Relaxed structures from a DFT study of Li on Ga's site next to Sc on Ga's site in GaN (P63mc)

They can include metastable forms, forms that only their symmetry keeps from distorting, and reference structures, such as a clean host or a free molecule. Many lattices were held, and may come from another functional. Learned potentials proposed many of the starting structures, and made any amorphous part.

A supercell with the defect (34 Ga, 1 Li, 36 N and 1 Sc atoms, charge -2), relaxed in r2SCAN:
72
Lattice="-7.9599 2.7574 5.1846 7.9599 -2.7574 5.1846 4.7759 8.2721 5.1846" pbc="T T T"
N -0.017 1.866 1.95
Ga -1.59 0.919 2.584
Ga 1.569 0.915 2.576
N 6.366 -1.834 4.546
N -1.554 0.918 4.532
N 4.778 0.916 4.542
N -3.174 3.687 4.539
N 0 3.686 4.545
N 1.597 0.933 4.553
N 3.181 3.66 4.551
Ga 4.776 -0.927 5.197
Ga -3.172 1.832 5.152
Ga 0.014 1.841 5.187
Ga 3.184 1.833 5.186
Ga 6.361 1.845 5.184
Ga -1.595 4.601 5.185
Ga 1.6 4.598 5.181
Ga 4.774 4.639 5.177
Ga 3.209 7.339 5.171
N 4.773 -0.919 7.146
N 0.026 1.844 7.132
N 3.194 1.836 7.131
N 6.352 1.825 7.137
N -3.064 1.906 7.095
N 7.957 4.46 7.098
N -4.769 4.592 7.143
N -1.574 4.619 7.136
N 1.594 4.59 7.136
N 4.767 4.597 7.142
N -0.01 7.351 7.147
N 3.146 7.355 7.133
N 6.275 7.405 7.192
Sc 7.936 6.45 7.668
Ga -1.559 0.928 7.776
Ga 1.604 0.914 7.824
Ga 4.769 0.912 7.779
Ga 7.956 0.926 7.774
Ga -3.161 3.696 7.769
Ga 0.005 3.673 7.783
Ga 3.188 3.669 7.782
Ga 6.35 3.657 7.77
Ga 9.561 3.651 7.779
Ga -4.761 6.422 7.786
Ga -1.598 6.45 7.78
Ga 1.581 6.433 7.778
Ga 4.763 6.462 7.762
Ga -0.011 9.197 7.841
N 1.594 0.999 9.71
N -0.015 3.691 9.733
N 3.2 3.676 9.732
N 6.362 3.681 9.728
N 9.529 3.677 9.733
N -1.609 6.43 9.725
N 1.604 6.4 9.724
N 4.763 6.434 9.741
N -3.26 9.156 9.704
N 7.96 6.435 9.776
N 0.076 9.148 9.752
Ga 0.001 7.345 10.34
Ga 0.029 1.818 10.359
Ga 3.158 1.811 10.363
Ga 1.599 4.574 10.366
Ga 4.77 4.604 10.369
Ga 7.953 4.603 10.382
Ga 3.176 7.353 10.365
Ga 6.362 7.357 10.373
Li -1.623 10.124 10.351
N 1.609 4.569 12.324
N 4.774 4.596 12.315
N 3.173 7.36 12.314
N 6.363 7.355 12.328
Ga 4.774 6.441 13.002

A supercell with the defect (34 Ga, 1 Li, 36 N and 1 Sc atoms, charge -2), relaxed in HSE06:
72
Lattice="-7.9599 2.7574 5.1846 7.9599 -2.7574 5.1846 4.7759 8.2721 5.1846" pbc="T T T"
N -0.017 1.866 1.951
Ga -1.59 0.919 2.584
Ga 1.568 0.915 2.576
N 6.367 -1.834 4.547
N -1.553 0.918 4.533
N 4.778 0.916 4.543
N -3.173 3.687 4.539
N -0.001 3.686 4.546
N 1.597 0.934 4.556
N 3.179 3.659 4.551
Ga 4.777 -0.927 5.197
Ga -3.171 1.832 5.151
Ga 0.013 1.841 5.187
Ga 3.184 1.833 5.185
Ga 6.362 1.845 5.183
Ga -1.595 4.601 5.184
Ga 1.6 4.598 5.18
Ga 4.773 4.638 5.176
Ga 3.209 7.339 5.17
N 4.775 -0.918 7.147
N 0.025 1.845 7.132
N 3.195 1.836 7.131
N 6.353 1.824 7.137
N -3.067 1.905 7.096
N 7.956 4.462 7.099
N -4.768 4.592 7.144
N -1.574 4.618 7.136
N 1.595 4.59 7.136
N 4.768 4.596 7.143
N -0.01 7.349 7.148
N 3.146 7.356 7.134
N 6.274 7.406 7.201
Sc 7.934 6.451 7.672
Ga -1.559 0.93 7.775
Ga 1.604 0.915 7.823
Ga 4.769 0.912 7.778
Ga 7.956 0.924 7.773
Ga -3.161 3.696 7.768
Ga 0.005 3.674 7.782
Ga 3.189 3.669 7.781
Ga 6.351 3.656 7.769
Ga 9.56 3.65 7.778
Ga -4.762 6.421 7.784
Ga -1.598 6.448 7.779
Ga 1.582 6.433 7.778
Ga 4.762 6.463 7.762
Ga -0.01 9.196 7.84
N 1.594 1.008 9.707
N -0.015 3.693 9.733
N 3.2 3.678 9.732
N 6.362 3.681 9.728
N 9.527 3.677 9.733
N -1.608 6.43 9.725
N 1.605 6.4 9.724
N 4.763 6.433 9.743
N 0.084 9.144 9.749
N -3.267 9.151 9.701
N 7.961 6.435 9.781
Ga 0.002 7.345 10.338
Li -1.622 10.124 10.348
Ga 0.03 1.819 10.358
Ga 3.157 1.812 10.361
Ga 1.599 4.576 10.365
Ga 4.77 4.604 10.368
Ga 7.954 4.602 10.383
Ga 3.177 7.353 10.365
Ga 6.362 7.357 10.373
N 1.608 4.569 12.325
N 4.774 4.594 12.315
N 3.172 7.361 12.315
N 6.363 7.355 12.33
Ga 4.774 6.44 13.002

A supercell with the defect (34 Ga, 1 Li, 36 N and 1 Sc atoms, charge -2), relaxed in PBEsol:
72
Lattice="-7.9599 2.7574 5.1846 7.9599 -2.7574 5.1846 4.7759 8.2721 5.1846" pbc="T T T"
N -0.016 1.866 1.95
Ga -1.589 0.919 2.584
Ga 1.57 0.915 2.577
N 6.367 -1.834 4.547
N -1.554 0.918 4.532
N 4.778 0.917 4.542
N -3.175 3.686 4.539
N -0.001 3.686 4.545
N 1.597 0.933 4.554
N 3.181 3.66 4.551
Ga 4.776 -0.927 5.196
Ga -3.172 1.831 5.153
Ga 0.013 1.84 5.188
Ga 3.184 1.832 5.186
Ga 6.361 1.847 5.184
Ga -1.596 4.6 5.185
Ga 1.6 4.597 5.181
Ga 4.772 4.639 5.177
Ga 3.208 7.338 5.171
N 4.775 -0.918 7.144
N 0.025 1.844 7.132
N 3.195 1.836 7.13
N 6.352 1.826 7.136
N -3.066 1.905 7.096
N 7.957 4.462 7.099
N -4.769 4.592 7.143
N -1.575 4.618 7.136
N 1.594 4.589 7.135
N 4.766 4.598 7.141
N -0.009 7.35 7.146
N 3.147 7.355 7.133
N 6.278 7.404 7.195
Sc 7.937 6.449 7.672
Ga -1.56 0.928 7.777
Ga 1.604 0.916 7.824
Ga 4.77 0.912 7.779
Ga 7.956 0.926 7.774
Ga -3.162 3.695 7.769
Ga 0.004 3.674 7.784
Ga 3.188 3.669 7.782
Ga 6.35 3.658 7.77
Ga 9.561 3.651 7.779
Ga -4.761 6.422 7.785
Ga -1.598 6.449 7.78
Ga 1.581 6.433 7.778
Ga 4.764 6.462 7.763
Ga -0.009 9.196 7.839
N 1.593 1 9.71
N -0.016 3.692 9.734
N 3.2 3.677 9.732
N 6.361 3.681 9.727
N 9.528 3.677 9.733
N -1.609 6.432 9.725
N 1.604 6.4 9.724
N 4.763 6.434 9.741
N 0.078 9.147 9.749
N -3.26 9.156 9.704
N 7.96 6.435 9.775
Ga 0.002 7.346 10.34
Ga 0.03 1.818 10.359
Ga 3.157 1.811 10.363
Ga 1.598 4.574 10.366
Ga 4.77 4.604 10.369
Ga 7.953 4.602 10.382
Ga 3.176 7.353 10.365
Ga 6.362 7.357 10.372
Li -1.621 10.123 10.351
N 1.609 4.569 12.324
N 4.774 4.596 12.315
N 3.172 7.36 12.314
N 6.362 7.355 12.328
Ga 4.774 6.441 13.003

A supercell with the defect (34 Ga, 1 Li, 36 N and 1 Sc atoms, charge -2), relaxed in RPBE:
72
Lattice="-7.9599 2.7574 5.1846 7.9599 -2.7574 5.1846 4.7759 8.2721 5.1846" pbc="T T T"
N -0.017 1.866 1.95
Ga -1.591 0.919 2.583
Ga 1.569 0.911 2.572
N 6.366 -1.834 4.547
N -1.558 0.918 4.532
N 1.596 0.933 4.549
N 4.778 0.915 4.543
N -3.175 3.687 4.54
N 0 3.686 4.546
N 3.184 3.663 4.552
Ga 4.774 -0.929 5.195
Ga -3.178 1.832 5.153
Ga 0.012 1.84 5.187
Ga 3.183 1.833 5.186
Ga 6.362 1.845 5.185
Ga -1.596 4.601 5.185
Ga 1.601 4.599 5.181
Ga 4.777 4.644 5.177
Ga 3.216 7.338 5.171
N 4.77 -0.92 7.146
N 0.027 1.842 7.133
N 3.192 1.835 7.131
N 6.352 1.825 7.137
N -3.068 1.903 7.097
N 7.957 4.465 7.101
N -4.769 4.591 7.143
N -1.574 4.619 7.137
N 1.594 4.59 7.136
N 4.767 4.598 7.142
N -0.009 7.354 7.147
N 3.147 7.355 7.132
N 6.278 7.404 7.169
Sc 7.934 6.451 7.664
Ga -1.56 0.928 7.777
Ga 1.604 0.911 7.828
Ga 4.768 0.912 7.778
Ga 7.956 0.926 7.775
Ga -3.163 3.695 7.77
Ga 0.005 3.672 7.784
Ga 3.188 3.669 7.782
Ga 6.35 3.659 7.771
Ga 9.562 3.652 7.78
Ga -4.76 6.422 7.786
Ga 1.581 6.433 7.778
Ga -1.598 6.45 7.78
Ga 4.767 6.464 7.758
Ga -0.015 9.199 7.847
N 1.594 0.972 9.719
N -0.015 3.688 9.735
N 3.199 3.673 9.733
N 6.363 3.682 9.729
N 9.532 3.679 9.734
N -1.608 6.43 9.725
N 1.602 6.403 9.725
N 4.763 6.434 9.737
N -3.236 9.168 9.712
N 7.959 6.436 9.764
N 0.053 9.161 9.763
Ga -0.001 7.351 10.34
Ga 0.032 1.812 10.359
Ga 3.154 1.806 10.363
Ga 1.597 4.574 10.367
Ga 4.77 4.604 10.368
Ga 7.955 4.606 10.381
Ga 3.176 7.353 10.365
Ga 6.363 7.357 10.369
Li -1.619 10.122 10.353
N 1.609 4.569 12.325
N 4.774 4.598 12.315
N 3.175 7.359 12.315
N 6.363 7.355 12.324
Ga 4.777 6.443 13.006
